Calculated properties

* WC-type niobium nitride, (11-20) surface, 7.4 Å slab: PBEsol (remark: doubtful: it includes the strain energy of another functional's geometry) surface energy γ 3.19 J m⁻²
* InBeN in Cmce, (001) surface, 5.0 Å slab: r²SCAN (remark: doubtful: it includes the strain energy of another functional's geometry) surface energy γ 1.40 J m⁻²